Task: estimate the PBEsol on HSE06 geometries result for a Mg substitutional on Al neighboring a Hf substitutional on Al in theta-Al2O3 (charge +1, spin 1/2, on the Al site with 6 O at a mean 1.93 Å and the Al site with 6 O at a mean 1.93 Å, about C1 symmetry, nucleus: O with 3 Al at 1.77 to 1.87 Å, 2.6 Å from the atom with the most spin) (remark: HSE06, which gave the structure, may spread the hole too far).
Answer: ¹⁷O Fermi contact term -8.13 MHz, anisotropic ¹⁷O hyperfine coupling constant b (A∥ = a + 2b) -13.1 MHz, electric quadrupole interaction constant eQV_zz/h of O-17 2.92 MHz and Voronoi spin population of the atom 0.082 electrons

Q: What does PBEsol on HSE06 geometries give for a Cr substitutional on Zr in monoclinic ZrO2 (No. 14) (charge +1, spin 1/2, about C1 symmetry, nucleus: O with 1 Cr at 2.03 Å and 3 Zr at 2.18 to 2.55 Å, 2.03 Å from the atom with the most spin)?
A: The ¹⁷O Fermi contact term is 1.88 MHz, the anisotropic ¹⁷O hyperfine coupling constant b (A∥ = a + 2b) is -5.46 MHz, the electric quadrupole interaction constant eQV_zz/h of O-17 is -3.15 MHz and the Voronoi spin population of the atom is 0.010 electrons.

Q: What does DD-PBE0 on HSE06 geometries give for a Ti substitutional on Hf in ferroelectric orthorhombic HfO2 (charge +1, spin 1/2, about C1 symmetry, nucleus: O with 2 Hf at 2.13 to 2.26 Å, 1 Ti at 2.14 Å and 1 O at 2.29 Å, with the most spin) (remark: a lower, rearranged state exists; the electron may be partly the host's own)?
A: The ¹⁷O Fermi contact term is -54.2 MHz, the anisotropic ¹⁷O hyperfine coupling constant b (A∥ = a + 2b) is -90.9 MHz, the electric quadrupole interaction constant eQV_zz/h of O-17 is -8.85 MHz and the Voronoi spin population of the atom is 0.580 electrons.

Q: What does DD-PBE0 on HSE06 geometries give for a Cr substitutional on Mg in MgO (charge 0, spin 2, about D4h symmetry, nucleus: O with 1 Cr at 2.07 Å and 5 Mg at 2.12 to 2.13 Å, 2.07 Å from the atom with the most spin, mean of 2 alike)?
A: The ¹⁷O Fermi contact term is 1.30 MHz, the anisotropic ¹⁷O hyperfine coupling constant b (A∥ = a + 2b) is 0.70 MHz, the electric quadrupole interaction constant eQV_zz/h of O-17 is -1.10 MHz and the Voronoi spin population of the atom is 0.033 electrons.

Q: What does PBEsol on HSE06 geometries give for a Mg substitutional on Hf neighboring a La substitutional on Hf in ordered Hf0.5Zr0.5O2 (No. 7) (polar orthorhombic phase, Hf and Zr in alternate (001) planes, charge 0, spin 1/2, about C1 symmetry, nucleus: O with 2 Zr at 2.09 to 2.10 Å, 1 O at 2.15 Å and 1 Hf at 2.58 Å, with the most spin) (remark: a lower, rearranged state exists)?
A: The ¹⁷O Fermi contact term is -28.2 MHz, the anisotropic ¹⁷O hyperfine coupling constant b (A∥ = a + 2b) is -78.8 MHz, the electric quadrupole interaction constant eQV_zz/h of O-17 is -7.52 MHz and the Voronoi spin population of the atom is 0.511 electrons.

Q: What does HSE06 give for B on Si's site next to P on Si's site in HfSiO4 (I41/amd) (charge -1, spin 1/2, about C1 symmetry, nucleus: O with 1 P at 1.60 Å and 2 Hf at 2.21 to 2.28 Å, 1.6 Å from the atom with the most spin) (remark: this charge is never the stable one)?
A: The ¹⁷O Fermi contact term is -15.6 MHz, the anisotropic ¹⁷O hyperfine coupling constant b (A∥ = a + 2b) is -3.84 MHz, the electric quadrupole interaction constant eQV_zz/h of O-17 is -5.76 MHz, the asymmetry of the EFG tensor is 0.40, the Voronoi spin population of the atom is 0.023 electrons and the s-projected spin magnetization within the atom's PAW sphere is 0.002 electrons.

Task: estimate the HSE06 result for a Li substitutional on Ga neighboring a C substitutional on O in beta-Ga2O3 (No. 12) (charge +1, spin 1/2, on the Ga site with 6 O at a mean 2.00 Å and the O site with 4 Ga at a mean 2.01 Å, about Cs symmetry, nucleus: O with 3 Ga at 1.83 to 1.88 Å, 2.62 Å from the atom with the most spin) (remark: this charge is never the stable one).
Answer: ¹⁷O Fermi contact term -29.7 MHz, anisotropic ¹⁷O hyperfine coupling constant b (A∥ = a + 2b) -6.17 MHz, electric quadrupole interaction constant eQV_zz/h of O-17 5.38 MHz, asymmetry of the EFG tensor 0.08, Voronoi spin population of the atom 0.035 electrons and s-projected spin magnetization within the atom's PAW sphere 0.003 electrons

Task: estimate the PBEsol on HSE06 geometries result for K at an interstitial site neighboring a Zr substitutional on Si in alpha-quartz SiO2 (charge 0, spin 1/2, about C1 symmetry, nucleus: O with 1 Si at 1.58 Å, 1 Zr at 2.03 Å and 1 K at 2.65 Å, 2.03 Å from the atom with the most spin) (remark: this charge is never the stable one).
Answer: ¹⁷O Fermi contact term -9.85 MHz, anisotropic ¹⁷O hyperfine coupling constant b (A∥ = a + 2b) -2.82 MHz, electric quadrupole interaction constant eQV_zz/h of O-17 -2.56 MHz and Voronoi spin population of the atom 0.051 electrons